Computed values

r2SCAN predicts that TaRu3 [P-6m2] has an E_form of 0.04 eV atom⁻¹.
r2SCAN predicts that YMn9Si2 [I4_1/amd] has an E_form of -0.24 eV atom⁻¹.